DFT results

With MACE-MPA-0 (machine-learned potential), we obtain for ScMo2In4 (space group I4/mmm) a Voigt–Reuss–Hill shear modulus of 39.10 GPa, an aggregate Young's modulus Y (VRH) of 105.2 GPa, an elastic constant C11 of 140.0 GPa, an elastic constant C12 of 110.0 GPa, an elastic constant C13 of 73.55 GPa and an elastic constant C33 of 232.0 GPa.

With MACE-MPA-0 (machine-learned potential), we obtain for MnNi3Te2Se2 (space group Cmm2) a Voigt–Reuss–Hill shear modulus of 19.40 GPa, an aggregate Young's modulus Y (VRH) of 50.71 GPa, a largest normal-mode wavenumber at the simulation cell's Brillouin-zone center of 281.6 cm⁻¹, an energy relative to the composition-weighted average of MnNi3Se4 and MnNi3Te4 in their P-43m forms of 2.623 meV atom⁻¹, an isotropic Poisson ratio (VRH) of 0.307 and a longitudinal wave velocity of the polycrystalline aggregate of 3.313 km/s.

With PET-MAD-S 1.6+D3(BJ) (machine-learned potential), we obtain for WMoS2Se2 (space group P2/m) a Voigt–Reuss–Hill shear modulus of 31.74 GPa, an aggregate Young's modulus Y (VRH) of 78.97 GPa and an isotropic Poisson ratio (VRH) of 0.244.

Calculations on BaMgO2 (space group P3121) with SevenNet-0 (machine-learned potential) yield a Voigt–Reuss–Hill shear modulus of 36.94 GPa, an aggregate Young's modulus Y (VRH) of 95.09 GPa, an elastic constant C11 of 121.5 GPa, an elastic constant C12 of 53.70 GPa, an elastic constant C13 of 50.04 GPa and an elastic constant C33 of 119.9 GPa.

Calculations on Hg2Zn7CdS4Se6 (space group Cm) with PET-OMAD-S (machine-learned potential) yield a Voigt–Reuss–Hill shear modulus of 23.51 GPa, an aggregate Young's modulus Y (VRH) of 62.60 GPa, a largest normal-mode wavenumber at the simulation cell's Brillouin-zone center of 324.1 cm⁻¹, an energy relative to the composition-weighted average of HgZn4S2Se3 and HgCd4S2Se3 in their R3m forms of 6.048 meV atom⁻¹, an isotropic Poisson ratio (VRH) of 0.332 and a longitudinal wave velocity of the polycrystalline aggregate of 4.035 km/s.

With MACE-MPA-0 (machine-learned potential), we obtain for Hg2Zn3Se4Te (space group Imm2) a Voigt–Reuss–Hill shear modulus of 17.79 GPa, an aggregate Young's modulus Y (VRH) of 47.35 GPa, an isotropic Poisson ratio (VRH) of 0.331, a longitudinal wave velocity of the polycrystalline aggregate of 3.350 km/s, a transverse elastic wave velocity in the polycrystal of 1.685 km/s and a Debye temperature derived from elastic moduli of 186.2 K.

With PET-OMAD-S (machine-learned potential), we obtain for SnHgS2 (space group P-3m1) a Voigt–Reuss–Hill shear modulus of 12.61 GPa, an aggregate Young's modulus Y (VRH) of 32.48 GPa, an elastic constant C11 of 87.54 GPa, an elastic constant C12 of 24.76 GPa, an elastic constant C13 of 8.14 GPa and an elastic constant C33 of 23.59 GPa.

With MEAM (force field), we obtain for MnFe2Co3 (space group Cmmm) a Voigt–Reuss–Hill shear modulus of 58.03 GPa, an aggregate Young's modulus Y (VRH) of 158.4 GPa, an isotropic Poisson ratio (VRH) of 0.365, a longitudinal wave velocity of the polycrystalline aggregate of 5.725 km/s, a transverse elastic wave velocity in the polycrystal of 2.641 km/s and a Debye temperature derived from elastic moduli of 393.3 K.

Calculations on Mn4AlSnC2 (space group P-6m2) with r²SCAN (remark: not the ground state; doubtful) yield a Voigt–Reuss–Hill shear modulus of 61.92 GPa, an aggregate Young's modulus Y (VRH) of 155.0 GPa, an elastic constant C11 of 193.5 GPa, an elastic constant C12 of 49.00 GPa, an elastic constant C13 of 64.66 GPa and an elastic constant C33 of 191.4 GPa.

With MACE-MPA-0 (machine-learned potential), we obtain for Pd5Ni7 (space group C2/m) a Voigt–Reuss–Hill shear modulus of 64.72 GPa, an aggregate Young's modulus Y (VRH) of 173.2 GPa, an isotropic Poisson ratio (VRH) of 0.338, a longitudinal wave velocity of the polycrystalline aggregate of 5.123 km/s, a transverse elastic wave velocity in the polycrystal of 2.535 km/s and a Debye temperature derived from elastic moduli of 360.7 K.

With PET-OMat-S (machine-learned potential), we obtain for Cd2Ge2PAs3 (space group C2) a Voigt–Reuss–Hill shear modulus of 27.77 GPa, an aggregate Young's modulus Y (VRH) of 70.96 GPa, an isotropic Poisson ratio (VRH) of 0.278, a longitudinal wave velocity of the polycrystalline aggregate of 4.212 km/s, a transverse elastic wave velocity in the polycrystal of 2.336 km/s and a Debye temperature derived from elastic moduli of 263.1 K.

Calculations on MgHf4TiNi6 (space group Imm2) with MACE-MPA-0 (machine-learned potential) yield a Voigt–Reuss–Hill shear modulus of 39.98 GPa, an aggregate Young's modulus Y (VRH) of 108.1 GPa, a largest normal-mode wavenumber at the simulation cell's Brillouin-zone center of 262.8 cm⁻¹, an energy relative to the composition-weighted average of MgTi5Ni6 and MgHf5Ni6 in their Immm forms of -2.254 meV atom⁻¹, an isotropic Poisson ratio (VRH) of 0.352 and a longitudinal wave velocity of the polycrystalline aggregate of 4.166 km/s.